First-principles data

* SnZn$_{3}$O$_{4}$ in P3m1, no. 156, pressurized to 2 GPa: GGA-PBEsol lattice constant a 3.257 Å, lattice constant c 11.32 Å, density 6.050 g/cm³, mean distance to the nearest neighbour 1.998 Å, shortest distance from O to its first shell of neighbours 1.954 Å, longest distance from O to its first shell of neighbours 2.247 Å